First-principles data

[r2SCAN+rVV10 with HSE06 band edges] diarsenic triselenide (As2Se3) (C2/m, #12), phosphorus-for-selenium substitution (PSe), Wyckoff position 4i, 3-fold coordinated by As, average bond length 2.64 Å (remark: this method missed its lab check): transition level above valence band (+1/-1) = 0.16 eV, transition level below conduction band (+1/-1) = 0.90 eV
[DFT-HSE06] zinc-blende Ge0.5Si0.5 (F-43m, #216), platinum-for-germanium substitution (PtGe) (remark: spin-orbit coupling matters here, and is left out; less sure for a partly filled d or f shell): transition level above valence band (+1/0) = 0.12 eV, transition level below conduction band (+1/0) = 0.98 eV, transition level above valence band (0/-1) = 0.65 eV, transition level below conduction band (0/-1) = 0.44 eV
[DFT-HSE06] intralayer interstitial Co in free-standing monolayer SnS2 (1T phase) (remark: the same atoms are lower as another defect; such values missed their lab check): transition level above valence band (0/-1) = 2.69 eV, transition level below conduction band (0/-1) = -0.17 eV, transition level relative to the vacuum level (0/-1) = -4.75 eV
[DFT-HSE06] wurtzite cadmium(II) selenide (P63mc, #186), carbon-for-selenium substitution (CSe) (remark: spin-orbit coupling matters here, and is left out): transition level above valence band (+2/0) = 0.53 eV, transition level below conduction band (+2/0) = 1.06 eV, transition level above valence band (0/-1) = 0.73 eV, transition level below conduction band (0/-1) = 0.86 eV
[r2SCAN with HSE06 band edges] wurtzite beryllium monoxide (P63mc, #186), phosphorus-for-beryllium substitution (PBe) (remark: an unsure finite-size correction; the host's gap may be too narrow): transition level above valence band (+3/+1) = 4.58 eV, transition level below conduction band (+3/+1) = 4.98 eV, transition level above valence band (-2/-3) = 7.30 eV, transition level below conduction band (-2/-3) = 2.27 eV
[DD-RSH-CAM] alpha-Al2O3 (R-3c), interstitial Au (remark: a lower state may be missing; spin-orbit coupling matters here, and is left out; the carriers may be the host's own; less sure for a partly filled d or f shell; the host's gap may be too wide; the guest may have taken a host atom's site; this method missed its lab check): transition level above valence band (+4/+3) = 2.06 eV, transition level below conduction band (+4/+3) = 7.92 eV, transition level above valence band (+3/+2) = 3.35 eV, transition level below conduction band (+3/+2) = 6.63 eV, transition level above valence band (+2/+1) = 4.06 eV, transition level below conduction band (+2/+1) = 5.92 eV
[r2SCAN with HSE06 band edges + a hydrogenic model with r2SCAN's band mass] cubic strontium titanium trioxide, aluminum interstitial (Al_i) (remark: a lower state may be missing; the host's gap is unsure): transition level above valence band (+3/+2) = 3.32 eV, transition level below conduction band (+3/+2) = 0.01 eV, transition level above valence band (+2/+1) = 3.33 eV, transition level below conduction band (+2/+1) = 0.00 eV, transition level above valence band (+1/0) = 3.33 eV, transition level below conduction band (+1/0) = 0.00 eV
[dielectric-dependent range-separated hybrid r2SCAN] Mg on In's site in free-standing monolayer InSe (remark: such values missed their lab check): transition level above valence band (+1/0) = 1.03 eV, transition level below conduction band (+1/0) = 2.15 eV, transition level relative to the vacuum level (+1/0) = -5.91 eV, transition level above valence band (0/-1) = 1.58 eV, transition level below conduction band (0/-1) = 1.60 eV, transition level relative to the vacuum level (0/-1) = -5.37 eV
[DD-RSH-CAM] rutile germanium(IV) oxide (P42/mnm, #136), chlorine interstitial (Cl_i) (remark: a lower state may be missing; a charge may not be stable; the host's gap may be too wide; this method missed its lab check): transition level above valence band (+3/+2) = 2.24 eV, transition level below conduction band (+3/+2) = 3.00 eV, transition level above valence band (+2/+1) = 2.30 eV, transition level below conduction band (+2/+1) = 2.94 eV
[DD-RSH-CAM] cubic aluminium antimonide, ruthenium interstitial (Ru_i) (remark: a lower state may be missing; spin-orbit coupling matters here, and is left out; less sure for a partly filled d or f shell; this method missed its lab check): transition level above valence band (+1/0) = 0.13 eV, transition level below conduction band (+1/0) = 1.66 eV
[r2SCAN with HSE06 band edges] inverse spinel dizinc stannate (P4122, #91), bismuth-for-zinc substitution (BiZn), 4c Wyckoff site, 4 O neighbors, mean distance 1.99 Å (remark: not converged with the cell's size; spin-orbit coupling matters here, and is left out; a charge may not be stable; an unsure finite-size correction; the carriers may be the host's own; the host's gap may be too narrow): transition level above valence band (+3/+2) = 0.26 eV, transition level below conduction band (+3/+2) = 3.01 eV
[dielectric-dependent range-separated hybrid r2SCAN] W-site Pt in free-standing 2H-WSe2 single layer (remark: such values missed their lab check): transition level above valence band (+1/0) = 0.60 eV, transition level below conduction band (+1/0) = 1.98 eV, transition level relative to the vacuum level (+1/0) = -5.17 eV, transition level above valence band (0/-1) = 1.64 eV, transition level below conduction band (0/-1) = 0.93 eV, transition level relative to the vacuum level (0/-1) = -4.12 eV
[DFT-HSE06] β-trisilicon tetranitride, rhodium-for-silicon substitution (RhSi), μ_tot(q = -2) = 1 μB, μ_tot(q = -3) = 0 μB, q = -2 in a metastable atomic configuration (remark: one charge is never the lowest (negative U); the spin is unsure): transition level above valence band (-2/-3) = 4.48 eV, transition level below conduction band (-2/-3) = 1.29 eV
[DD-RSH-CAM] B-Ta2O5 (C2/c), interstitial Ti (remark: a lower state may be missing; less sure for a partly filled d or f shell; a charge may not be stable; this method missed its lab check): transition level above valence band (+3/+2) = 4.83 eV, transition level below conduction band (+3/+2) = 0.83 eV, transition level above valence band (+2/+1) = 4.97 eV, transition level below conduction band (+2/+1) = 0.68 eV, transition level above valence band (+1/0) = 5.12 eV, transition level below conduction band (+1/0) = 0.54 eV
[DFT-HSE06] cubic yttrium sesquioxide, lead-for-yttrium substitution (PbY), 8a site, CN = 6 (O), d_avg = 2.28 Å (remark: spin-orbit coupling matters here, and is left out; a charge may not be stable; the carriers may be the host's own; the host's gap may be too narrow; this method missed its lab check): transition level above valence band (-1/-2) = 5.38 eV, transition level below conduction band (-1/-2) = 0.27 eV, transition level above valence band (-2/-3) = 5.54 eV, transition level below conduction band (-2/-3) = 0.12 eV
[DD-RSH-CAM] B-diniobium pentoxide (C2/c, #15), carbon-for-niobium substitution (CNb) (remark: this method missed its lab check): transition level above valence band (+3/-1) = 2.44 eV, transition level below conduction band (+3/-1) = 2.52 eV
[dielectric-dependent range-separated hybrid r2SCAN] O on Sb's site in free-standing monolayer antimonene (buckled honeycomb) (remark: such values missed their lab check): transition level above valence band (+1/0) = 0.31 eV, transition level below conduction band (+1/0) = 2.22 eV, transition level relative to the vacuum level (+1/0) = -5.32 eV, transition level above valence band (0/-1) = 1.72 eV, transition level below conduction band (0/-1) = 0.81 eV, transition level relative to the vacuum level (0/-1) = -3.91 eV
[DD-r2SCAN] monoclinic HfO2 (P21/c), N on O's site next to Si on Hf's site, in its lowest form at each charge (remark: its two charges lie on unlike sites or axes; not checked against measurements): transition level above valence band (+2/-1) = 2.60 eV, pressure coefficient of the transition level's height above the valence band (+2/-1) = 8 meV/GPa, pressure coefficient of the transition level's depth below the conduction band (+2/-1) = 0 meV/GPa
[DFT-r2SCAN] beta-Ga2O3 (C2/m), interstitial Ga, net spin 0 μB at charge +3 and 1 μB at charge +2 (remark: one charge is never the lowest (negative U); this method missed its lab check): transition level above valence band (+3/+2) = 2.67 eV, transition level below conduction band (+3/+2) = 0.36 eV
[DD-r2SCAN] monoclinic zirconium(IV) oxide (P21/c, #14), sulfur-for-oxygen substitution (SO), at the O site with 3 Zr neighbors (average distance 2.09 Å), spin moment 0 μB in the 0 charge state and 1 μB in the -1 charge state: transition level above valence band (0/-1) = 5.54 eV, transition level below conduction band (0/-1) = 0.47 eV
[r2SCAN+rVV10+SOC] NH on P's site in free-standing monolayer phosphorene (remark: such values missed their lab check): transition level above valence band (+1/0) = -0.30 eV, transition level below conduction band (+1/0) = 1.33 eV, transition level relative to the vacuum level (+1/0) = -5.50 eV, transition level above valence band (0/-1) = 0.78 eV, transition level below conduction band (0/-1) = 0.25 eV, transition level relative to the vacuum level (0/-1) = -4.42 eV
[r2SCAN with HSE06 band edges] diamond cubic elemental silicon (Fd-3m, #227), boron interstitial (B_i) (remark: a lower state may be missing; the guest may have taken a host atom's site): transition level above valence band (+1/-1) = 0.95 eV, transition level below conduction band (+1/-1) = 0.19 eV
[DFT-r2SCAN] 4H-carborundum, defect pair of a silicon vacancy defect and a carbon vacancy defect (VSi–VC), Si at the h site, C at the k site, total moment 2 μB for q = 0 and 1 μB for q = -1, metastable geometry for q = -1 (remark: the spin is unsure; this method missed its lab check): transition level above valence band (0/-1) = 1.62 eV, transition level below conduction band (0/-1) = 0.98 eV
[dielectric-dependent range-separated hybrid r2SCAN] single Y atom adsorbed on a suspended 2H-WS2 monolayer (remark: such values missed their lab check): transition level above valence band (+2/+1) = 0.73 eV, transition level below conduction band (+2/+1) = 2.20 eV, transition level relative to the vacuum level (+2/+1) = -5.70 eV
[HSE06 on r2SCAN geometries] interstitial Mg in densified vitreous SiO2, average of the lowest-energy sites of the cells (remark: not checked against measurements; the glass is a bond-switching model): transition level above valence band (+2/0) = 4.51 eV
[rev-vdW-DF2] freestanding GaTe monolayer with one Te vacancy (remark: such values missed their lab check): transition level above valence band (+2/+1) = -0.35 eV, transition level below conduction band (+2/+1) = 1.81 eV, transition level relative to the vacuum level (+2/+1) = -5.85 eV, transition level above valence band (+1/0) = -0.10 eV, transition level below conduction band (+1/0) = 1.56 eV, transition level relative to the vacuum level (+1/0) = -5.60 eV
[DFT-HSE06] calcium difluoride (CaF2) (Fm-3m, #225), boron-for-calcium substitution (BCa) (remark: a charge may not be stable; the host's gap may be too narrow; this method missed its lab check): transition level above valence band (-2/-3) = 9.33 eV, transition level below conduction band (-2/-3) = 0.11 eV
[DFT-HSE06] tetragonal PbTiO3 (P4mm), interstitial Mo (remark: a lower state may be missing; less sure for a partly filled d or f shell; the host's gap is unsure; this method missed its lab check): transition level above valence band (+5/+4) = 0.96 eV, transition level below conduction band (+5/+4) = 2.18 eV, transition level above valence band (+4/+2) = 1.72 eV, transition level below conduction band (+4/+2) = 1.43 eV
[DFT-HSE06] bixbyite dysprosium sesquioxide, silicon-for-oxygen substitution (SiO) (remark: a charge may not be stable; the host's gap may be too narrow; 4f levels left out): transition level above valence band (+5/+4) = 2.15 eV, transition level below conduction band (+5/+4) = 3.33 eV
[r2SCAN with HSE06 band edges + a hydrogenic model with r2SCAN's band mass] wurtzite indium mononitride, vanadium-for-indium substitution (remark: an unsure finite-size correction; less sure for a partly filled d or f shell; this method missed its lab check): transition level above valence band (+2/+1) = 0.66 eV, transition level below conduction band (+2/+1) = 0.02 eV, transition level above valence band (+1/0) = 0.67 eV, transition level below conduction band (+1/0) = 0.01 eV
[r2SCAN with HSE06 band edges] zinc-blende aluminum monophosphide (F-43m, #216), nickel interstitial (Ni_i) (remark: a lower state may be missing; less sure for a partly filled d or f shell): transition level above valence band (+1/0) = 0.75 eV, transition level below conduction band (+1/0) = 1.53 eV
[DD-RSH-CAM + a hydrogenic model with r2SCAN's band mass] ordered InAs0.25P0.75 (P-43m, #215), boron interstitial (B_i), alloy with an ordered atomic arrangement (remark: a lower state may be missing; this method missed its lab check): transition level above valence band (+1/0) = 1.18 eV, transition level below conduction band (+1/0) = 0.00 eV